Calculated properties

Calculations on Ga at an interstitial site (Ga_i) in TiSi2 (titanium silicide) (space group Cmcm) with optB86b-vdW on r²SCAN geometries (remark: not checked against measurements; it pushes an atom of Si off its site) yield a solution energy (against bulk Ga) of 4.24 eV.

With harmonic transition-state theory on RPBE//rev-vdW-DF2, we obtain for the reaction acac* + HCOOH* → Hacac* + HCOO* on Pt(111) (Hacac: acetylacetone (enol), acac: acetylacetonate) a log10 of the forward rate constant in s⁻¹ (200 °C, per site at unit coverages) of 11.5, a log10 of the forward rate constant in s⁻¹ (300 °C, per site at unit coverages) of 11.6, a log10 of the forward rate constant in s⁻¹ (400 °C, per site at unit coverages) of 11.7 and a log10 of the backward rate constant in s⁻¹ (300 °C, per site at unit coverages) of 11.4.

With r²SCAN on HSE06 geometries, we obtain for the Au–Na complex (Au_Si–Na_i) in Si-I (charge -1, spin 1/2, about C1 symmetry, nucleus: Si with 4 Si at 2.35 to 2.36 Å, 3.83 Å from the atom with the most spin) (remark: the isotropic part lacks core polarization) an isotropic ²⁹Si hyperfine coupling a of -25.1 MHz and an axial ²⁹Si hyperfine coupling b (A∥ = a + 2b) of -3.66 MHz.

Calculations on Os solute in HfB2 (hafnium boride) (space group P6/mmm) (rich limits set by the pure elements or spontaneous vacancies, ignoring other compounds) with RPBE on r²SCAN geometries (remark: not checked against measurements; may not be converged with the cell's size; this route is in doubt) yield an equilibrium activation energy of diffusion as an interstitial, from its most stable site (Hf-rich) of 8.15 eV and an equilibrium activation energy of diffusion as an interstitial, from its most stable site (B-rich) of 11.08 eV.

Calculations on an As monovacancy near the interface of Al2O3-capped, In-terminated InAs(001) (2.0 Å into the InAs from interface 1, the upper cation-terminated (001) face of InAs against Al2O3, at a site bonded to 4 In, Fermi level at the VBM of InAs, against grey As) with HISS (remark: one site in one model; includes a wider rearrangement of the stack; the defect moves or rebonds away from this site; a charge may be bound only by the small cell; not checked against measurements) yield a formation energy (charge 0) of 2.34 eV.

Calculations on a neutral P atom on Sb's site in AlSb(110) surface without adsorbates (1.61 nm² cell) with rev-vdW-DF2//r²SCAN+rVV10 (remark: r2SCAN+rVV10 missed its lab check) yield a segregation energy from the sixth atomic layer to the top atomic layer (negative if favourable) of 0.24 eV, a segregation energy from the sixth atomic layer to the second atomic layer (negative if favourable) of -0.06 eV, a segregation energy from the sixth atomic layer to the third atomic layer (negative if favourable) of 0.07 eV and a segregation energy from the sixth atomic layer to the fourth atomic layer (negative if favourable) of -0.01 eV.

Calculations on Ca/Hf co-substituted wurtzite AlN with cation-site fractions of 8.33% Ca and 8.33% Hf ((0001) film at -3% biaxial strain, one quasi-random Al40Ca4Hf4N48 cell, uniform polarization reversal through the layered hexagonal structure) with PBEsol (remark: not checked against measurements) yield a switching barrier of 552.1 meV per formula unit, an energy of the reversed state relative to the start, with the dopants left in place of 17.3 meV per formula unit and a spontaneous polarization (half the charge switched along c) of 138.0 μC/cm².

With optB88-vdW//rev-vdW-DF2, we obtain for the reaction 10/3 ZrAl3(s) + ZrF4(g) → 13/3 ZrAl2(s) + 4/3 AlF3(s) (remark: this method missed its lab check, putting depositions too far uphill) an electronic reaction energy of -3.13 eV, a reaction free energy with each gas at 1 bar (200 °C) of -1.89 eV, a reaction free energy with each gas at 1 bar (300 °C) of -1.65 eV and a reaction free energy with each gas at 1 bar (400 °C) of -1.41 eV.

Calculations on the product complex of the gas-phase protolysis Ni(CH2CHCH2)Cp + CH3CH2OH → Ni(CH2CHCH2)(CH3CH2O) + CpH (singlet) with PW6B95-D3(BJ)//ωB97X-D3(BJ) (remark: not checked against measurements) yield an enthalpy at 298 K relative to the separated reactants of 66.5 kJ/mol.

With ωB97X-D3(BJ), we obtain for the bimolecular gas-phase exchange TaH3I2 + BH3 → TaH4I + BH2I a Ta-I distance (reacting bond in the first reactant) of 2.59 Å, a Ta-I Mayer bond order (reacting bond in the first reactant) of 1.25, a Hirshfeld charge on the Ta in the first reactant of 0.38 e, a B-H distance (reacting bond in the second reactant) of 1.20 Å, a B-H Mayer bond order (reacting bond in the second reactant) of 0.98 and a Hirshfeld charge on the B in the second reactant of 0.18 e.

Calculations on the reaction 2 Ni(iPr-dad)2(g) + 3/2 SiHCl3(g) → Ni2Si(s) + 2 iPr-dad(g) + 1/2 SiCl4(g) + 2 CH3CHCH2(g) + 2 CH2CCH2(g) + 4 HCN(g) + 7/2 H2(g) + 5/2 HCl(g) (iPr-dad: 1,4-diisopropyl-1,4-diazabutadiene) with RPBE//rev-vdW-DF2 (remark: this method missed its lab check, putting depositions too far uphill) yield an electronic reaction energy of 9.04 eV, a reaction free energy with each gas at 1 bar (200 °C) of -2.68 eV, a reaction free energy with each gas at 1 bar (300 °C) of -4.77 eV and a reaction free energy with each gas at 1 bar (400 °C) of -6.87 eV.

Calculations on the P–H complex (P_Si–H_i) in zircon-type ZrSiO4 (charge -1, spin 1/2, about C1 symmetry, nucleus: O with 1 Si at 1.61 Å and 2 Zr at 2.19 to 2.23 Å, 2.23 Å from the atom with the most spin) with HSE06 (remark: this charge is never the stable one) yield an isotropic ¹⁷O hyperfine coupling a of 6.14 MHz, an axial ¹⁷O hyperfine coupling b (A∥ = a + 2b) of -1.69 MHz, a net spin on the atom (in its Voronoi cell) of 0.041 electrons, a net s spin on the atom (in its PAW sphere) of -0.001 electrons and a net p spin on the atom (in its PAW sphere) of 0.001 electrons.